- zirconium titanium nitride Zr3Ti2N5 (space group C2/m, no. 12): MACE-MPA-0 (machine-learned potential) ΔEf -1.70 eV atom⁻¹
- Ge3Si2C3 (space group Amm2): PW91 (remark: doubtful: it includes the strain energy of another functional's geometry) ΔEf 0.67 eV atom⁻¹